Simulation summary

Formula & Space group & Functional & Average volume per atom [A^3/atom] \\
\hline
tetragonal Ga$_2$BC$_2$ & No. 139 & DFT (r2SCAN) & 10.9 \\